DFT results

## MoCoGe (P6<sub>3</sub>mc), P = 6 GPa
PET-OMat-S (machine-learned potential) results
ΔH relative to Pnma: 94.28 meV per atom